DFT results

crystal; space group; theory; result
In3CrO6; R-3; DFT-r2SCAN; "density ρ 6.69 g/cc; ΔE vs. competing phases 17 meV per atom; cohesion energy 4.75 eV/atom"
Ba2SrTeO6; R-3; DFT-r2SCAN; "density ρ 6.12 g/cc; ΔE vs. competing phases -45 meV per atom; cohesion energy 5.08 eV/atom"
NiCoY; #74; DFT-r2SCAN; "density ρ 7.46 g/cc; ΔE vs. competing phases 60 meV per atom; cohesion energy 4.71 eV/atom; density of states at the Fermi energy 0.71 per eV per atom"
Pt₄Ni₅; #139; DFT-r2SCAN; "density ρ 15.41 g/cc; ΔE vs. competing phases 24 meV per atom; cohesion energy 5.21 eV/atom; density of states at the Fermi energy 1.22 per eV per atom"
Zn2NiSeO6; R3; r2SCAN+U; "density ρ 6.15 g/cc; ΔE vs. competing phases 76 meV per atom"
AlOsSc₂; #123; DFT-r2SCAN; "density ρ 7.12 g/cc; ΔE vs. competing phases -5 meV per atom; cohesion energy 5.50 eV/atom; density of states at the Fermi energy 0.33 per eV per atom"
In₃Sr₇N₂; #65; DFT-PBEsol; "density ρ 4.70 g/cc; ΔE vs. competing phases 22 meV per atom; density of states at the Fermi energy 0.84 per eV per atom"
Cd₄Na₃; #71; r2SCAN+rVV10; "density ρ 5.22 g/cc; ΔE vs. competing phases 68 meV per atom; cohesion energy 1.28 eV/atom; density of states at the Fermi energy 0.39 per eV per atom"
MoZnSr₂O₆; #14; DFT-r2SCAN; "density ρ 5.78 g/cc; ΔE vs. competing phases 2 meV per atom; cohesion energy 5.37 eV/atom"
potassium tetratitanate; #12; r2SCAN+rVV10; "density ρ 3.50 g/cc; ΔE vs. competing phases 1 meV per atom; cohesion energy 6.31 eV/atom"
InSCl; #14; r2SCAN+rVV10; "density ρ 4.12 g/cc; ΔE vs. competing phases -5 meV per atom; cohesion energy 3.43 eV/atom"
ZnHg₃S₄; #215; r2SCAN+rVV10; "density ρ 6.92 g/cc; ΔE vs. competing phases 42 meV per atom; cohesion energy 2.41 eV/atom"